First-principles data

formula & theory & remark & result \\
\hline
single Rh adatom on bare wurtzite ZnO(10-10) & transition-state theory on PBEsol with r2SCAN+rVV10's prefactor & the same calculation in r2SCAN+rVV10 missed its lab check on barriers & single-path hopping rate in the second most favorable direction at 25 °C 6.4e-05 s⁻¹; single-path hopping rate in the second most favorable direction at 100 °C 0.14 s⁻¹; single-path hopping rate in the second most favorable direction at 250 °C 840 s⁻¹; single-path hopping rate in the second most favorable direction at 400 °C 110000 s⁻¹ \\
a single Pt adatom on bare NiSi(010), in the setting Pnma, whose b is the shortest axis & transition-state theory on rev-vdW-DF2 with r2SCAN+rVV10's prefactor & the same calculation in r2SCAN+rVV10 missed its lab check on barriers; probably depends on the cell's size; the thin slab distorts; the surface is metastable, as it has a lower form & single-path hopping rate in the second most favorable direction at 25 °C 9.5e-25 s⁻¹; single-path hopping rate in the second most favorable direction at 100 °C 2.2e-17 s⁻¹; single-path hopping rate in the second most favorable direction at 250 °C 5.4e-09 s⁻¹; single-path hopping rate in the second most favorable direction at 400 °C 0.00024 s⁻¹ \\
single Ru adatom on the Co(10-10) surface & transition-state theory on r2SCAN+rVV10 with RPBE's prefactor & this method missed its lab check on barriers & single-path hopping rate in the second most favorable direction at 25 °C 5.3e-11 s⁻¹; single-path hopping rate in the second most favorable direction at 100 °C 1.8e-06 s⁻¹; single-path hopping rate in the second most favorable direction at 250 °C 0.26 s⁻¹; single-path hopping rate in the second most favorable direction at 400 °C 190 s⁻¹ \\
individual Ru atom on an uncovered GaAs(110) substrate & transition-state theory on rev-vdW-DF2 with r2SCAN+rVV10's prefactor & the same calculation in r2SCAN+rVV10 missed its lab check on barriers; it lies within the top layers, so is no ordinary adatom; assumes that the spin changes freely along the path; functionals disagree on its spin & single-path hopping rate in the second most favorable direction at 25 °C 3.6e-24 s⁻¹; single-path hopping rate in the second most favorable direction at 100 °C 5.7e-17 s⁻¹; single-path hopping rate in the second most favorable direction at 250 °C 9.1e-09 s⁻¹; single-path hopping rate in the second most favorable direction at 400 °C 0.00032 s⁻¹ \\
one Cu adatom on bare c-TaN(100) (distorted) & transition-state theory on RPBE with rev-vdW-DF2's prefactor & the same calculation in r2SCAN+rVV10 missed its lab check on barriers; a soft, vacancy-free slab, unlike the real crystal & single-path hopping rate in the second most favorable direction at 25 °C 3.6e+08 s⁻¹; single-path hopping rate in the second most favorable direction at 100 °C 2e+09 s⁻¹; single-path hopping rate in the second most favorable direction at 250 °C 1.4e+10 s⁻¹; single-path hopping rate in the second most favorable direction at 400 °C 4.3e+10 s⁻¹ \\
individual Ti atom on an uncovered AlN(10-10) substrate & transition-state theory on PBEsol with r2SCAN+rVV10's prefactor & the same calculation in r2SCAN+rVV10 missed its lab check on barriers; the adatom is metastable, as it's lower once it enters or rearranges the surface; assumes that the spin changes freely along the path & single-path hopping rate in the second most favorable direction at 25 °C 1.3e-35 s⁻¹; single-path hopping rate in the second most favorable direction at 100 °C 6.2e-26 s⁻¹; single-path hopping rate in the second most favorable direction at 250 °C 6.8e-15 s⁻¹; single-path hopping rate in the second most favorable direction at 400 °C 9.1e-09 s⁻¹ \\
single Pd adatom on the Pt(110) surface & transition-state theory on r2SCAN+rVV10 with PBEsol's prefactor & this method missed its lab check on barriers; the slab's magnetism may be an artefact & single-path hopping rate in the second most favorable direction at 25 °C 1.6e-12 s⁻¹; single-path hopping rate in the second most favorable direction at 100 °C 1.2e-07 s⁻¹; single-path hopping rate in the second most favorable direction at 250 °C 0.043 s⁻¹; single-path hopping rate in the second most favorable direction at 400 °C 51 s⁻¹ \\
one adsorbed silver atom on a dimerized Si(100)-(2×1) surface whose dimer atoms each carry a single chlorine atom & transition-state theory on PBEsol with r2SCAN+rVV10's prefactor & the same calculation in r2SCAN+rVV10 missed its lab check on barriers & single-path hopping rate in the second most favorable direction at 25 °C 14000 s⁻¹; single-path hopping rate in the second most favorable direction at 100 °C 510000 s⁻¹; single-path hopping rate in the second most favorable direction at 250 °C 3.1e+07 s⁻¹; single-path hopping rate in the second most favorable direction at 400 °C 3e+08 s⁻¹ \\
individual H atom on an uncovered GaN(10-10) substrate & transition-state theory on r2SCAN+rVV10 & this method missed its lab check on barriers & single-path hopping rate in the second most favorable direction at 25 °C 2.8e-25 s⁻¹; single-path hopping rate in the second most favorable direction at 100 °C 1.2e-17 s⁻¹; single-path hopping rate in the second most favorable direction at 250 °C 6e-09 s⁻¹; single-path hopping rate in the second most favorable direction at 400 °C 0.00044 s⁻¹ \\
single Co adatom on bare α-quartz SiO2(0001), closed by siloxane bridges & transition-state theory on HSE06//r2SCAN+rVV10 with r2SCAN+rVV10's prefactor & the same calculation in r2SCAN+rVV10 missed its lab check on barriers & single-path hopping rate in the second most favorable direction at 25 °C 1e+11 s⁻¹ \\
individual As atom on an uncovered InAs(110) substrate & transition-state theory on rev-vdW-DF2 with r2SCAN+rVV10's prefactor & the same calculation in r2SCAN+rVV10 missed its lab check on barriers & single-path hopping rate in the second most favorable direction at 25 °C 0.00030 s⁻¹; single-path hopping rate in the second most favorable direction at 100 °C 0.52 s⁻¹; single-path hopping rate in the second most favorable direction at 250 °C 2600 s⁻¹; single-path hopping rate in the second most favorable direction at 400 °C 300000 s⁻¹ \\
a single Ir adatom on Mo(211) & transition-state theory on PBEsol with r2SCAN+rVV10's prefactor & the same calculation in r2SCAN+rVV10 missed its lab check on barriers & single-path hopping rate in the second most favorable direction at 25 °C 1.1e-18 s⁻¹; single-path hopping rate in the second most favorable direction at 100 °C 1.2e-12 s⁻¹; single-path hopping rate in the second most favorable direction at 250 °C 8.9e-06 s⁻¹; single-path hopping rate in the second most favorable direction at 400 °C 0.058 s⁻¹ \\